Computed values

## tetragonal potassium indium gallium telluride (K2InGaTe4) (I-4, no. 82)
SevenNet-0 (machine-learned potential) results
remark: doubtful: the cell and its end members may not have kept one structure
energy of mixing from KGaTe2 and KInTe2 in the I-42d structure: 0.183 meV/atom